r2SCAN ΔSCF on r2SCAN+rVV10 geometries run on silanol-terminated SiO2 (α-cristobalite, (101) face) with 4.9 single ≡Si–OH sites per nm², O atom (in C6H19GaHfN3O2; bonded to H and Ga; accepting an H bond from O) of the adsorbed product of the step Ga-O-H* + Hf(NMe2)4 → Ga-O-Hf(NMe2)3* + HNMe2 (earlier: GaMe3 binds at O-H and loses Me as CH4, then H2O replaces the grafted group's Me with OH, releasing CH4 (twice)), θ = 0.61 nm⁻² (remark: its lab check passed, but had no case like this; the product may have lower forms) finished: O 1s XPS binding energy referred to the vacuum level of the surface before adsorption and calibrated to a single measured peak = 537.94 eV, O 1s CLS relative to the substrate component = -0.03 eV, initial-state contribution to the O 1s core-level shift relative to the substrate peak = -0.16 eV, final-state contribution to the O 1s core-level shift relative to the substrate peak = 0.13 eV